| crystal | space group | system | functional | remark | result |
|---|---|---|---|---|---|
| Ba2La2Si3Ge | Cm | - | DFT-HSE06 | - | density of states within about 0.4 eV of the Fermi level 0.551 states/eV per atom; energy of mixing from BaLaSi2 and BaLaGe2 in the Cmcm structure 3.682 meV/atom |
| (110)-oriented CoFe4Zr5 surface | P4/mmm | 4.4-Å-thick slab | DFT-PBEsol | - | net magnetic moment 0.36 μB/atom |
| Ga2AuRh4Fe | P4/mmm | - | DFT-PBEsol | - | net magnetic moment 0.52 μB/atom |
| Co4Zn | I4/m | (100) surface, 8.3 Å film | DFT-HSE06 | doubtful: the cells may be in different spin or electronic states, so their differences needn't come from the stated change | net magnetic moment 1.51 μB/atom |
| Ni2NdP2 | I4/mmm | point defect Ca_Nd, 1 of 5 replaced | DFT-r2SCAN | - | density of states within about 0.4 eV of the Fermi level 0.491 states/eV per atom; spin polarisation near the Fermi level 16.71 %; net spin moment of the cell 12.25 μB; largest spin moment on one atom 3.097 μB |
| (100)-oriented HgCd2S3 surface | Cmc21 | 18.6-Å-thick slab | DFT-PBEsol | - | surface energy 0.38 J/m2 |
| GaLi5S4 | P21/m | point defect Se_S (site 1 of 3), 1 of 16 replaced | DFT-HSE06 | - | computed widest gap near the Fermi level 3.861 eV; computed gap between filled and empty levels 3.861 eV |
| PdPt3Fe4 | P4/mmm | neutral point defect Pd_Fe, vs. pure elements, 32 atoms/cell | DFT-r2SCAN | - | formation energy 0.24 eV |